Simulation summary

crystal; space group; theory; remark; bulk elastic modulus [GPa]; experiment
cubic strontium titanate; Pm-3m; LDA; -; 204; bulk modulus 174 GPa (perovskite, isotropic aggregate)
W2MoSi6; C222; PBEsol; -; 233; -
ordered NaTa0.5Nb0.5O3; R3; SevenNet-0 (machine-learned potential); -; 111; -
CaMg3H8; Immm; PET-OMat-S (machine-learned potential); -; 44; -
Li2ZrMoO6; R-3; MACE-MPA-0 (machine-learned potential); -; 127; -
FeCo2Si6; P-3m1; PBEsol; -; 193; -
ordered Bi3SbSe0.5S0.5Te5; P1; PET-OMat-S+D3(BJ) (machine-learned potential); -; 34; -
Al12SbP3As8; Cm; PET-MAD-S 1.6 (machine-learned potential); -; 68; -
Ta2NbWO8; P-1; PET-OMAD-S (machine-learned potential); -; 263; -
Al2ZrO5; Cmcm; PBEsol; -; 168; -
Fe4CoNi3Al8; Pm-3m; PET-OMat-S (machine-learned potential); -; 173; -
Cs3TaO8; I-42m; r2SCAN; -; 31; -
TaW2N3; P-62m; PET-OMat-S (machine-learned potential); -; 353; -
InGaAlSb3; Pm; PET-OMat-S+D3(BJ) (machine-learned potential); -; 48; -
GaAl3P2Sb2; R3m; PET-OMAD-S+D3(BJ) (machine-learned potential); -; 66; -
V4Sn3GeH4; P-6m2; MACE-MPA-0 (machine-learned potential); doubtful: it relaxed to a cell whose proportions differ from the given one's by over 8%; 110; -
CoNiGeSi; P21/m; SevenNet-l3i5 (machine-learned potential); -; 168; -
ScGa2Al3N6; C2/m; PET-OMat-S (machine-learned potential); -; 219; -
Zn2Sc3GaO8; R-3m; r2SCAN+D3(BJ); -; 174; -
FePt2Ni4; R-3m; EAM (force field); -; 181; -
MgCdGe2P4; I-4; vdW-DF-cx; -; 64; -
MnBi2Se2Te2; R3m; MACE-MPA-0+D3(BJ) (machine-learned potential); -; 41; -
Nb2Se3SBr4; Cm; PBE+D3(BJ); -; 27; -
CdAl5; P2/m; PET-OMAD-S (machine-learned potential); -; 75; -